First-principles data

formula	space group	case	theory	result
rhombohedral Nb$_7$Ni$_6$	R$\bar{3}$m	+3% biaxial strain in the (0001) plane	CHGNet 0.3.0 (machine-learned potential)	E$_{strain}$ 13.47 meV/atom; avg. in-plane stress (+ = tension) 5.394 GPa
RuCo2NiSi8	R3m	-2% uniaxial strain along [0001]	GFN1-xTB (tight binding)	volume per atom 14.5 Å³/atom
monoclinic ordered Mg$_{0.75}$Cd$_{0.25}$O	Cm	-	LDA	computed min. direct gap 1.555 eV
monoclinic ordered Mg$_{0.5}$Zn$_{0.5}$O	Cm	-	rigid-ion Morse (force field)	total energy with respect to the Pmc21-ordered phase 0.674 meV/atom